{"compound": "CaBi2O4", "space_group": "#166", "system": "atomically thin sheet, 1 ML", "method": "sX-LDA", "VBM depth below vacuum [eV]": 5.08}